DFT-r2SCAN run on NaTlZnS2 (No. 12) finished: ρ = 4.863 g/cm3, nearest-neighbor distance averaged over all atoms = 2.562 Å, lattice parameter a = 17.18 Å, b lattice parameter = 3.985 Å, unit-cell edge length c = 7.907 Å, conventional unit cell angle β = 115.8 deg
DFT-HSE06 run on Cd3Hg2ZnS6 (P3m1) (remark: without LO-TO splitting) finished: ω_max(Γ) = 321 cm-1
DFT-PBEsol run on Al2AsSb (P-4m2), +2.4% biaxial strain in the (001) plane finished: volume per atom = 27 Å3/atom
BEEF-vdW run on In5Al3N8 (Cm) finished: volume per atom = 14 Å3/atom
DFT-r2SCAN run on Ca4S3Se (No. 123), under an applied pressure of 1 GPa finished: theoretical electronic band gap = 2.6 eV
DFT-HSE06 run on CsBa2TlI6 (No. 146) finished: theoretical electronic band gap = 4.8 eV
DFT-HSE06 run on Mg3ZnS3Te (Pm) finished: formation energy = -1.3 eV/atom
DFT-HSE06 run on Sr2Zn (I4/mmm) finished: theoretical electronic band gap = 0.0 eV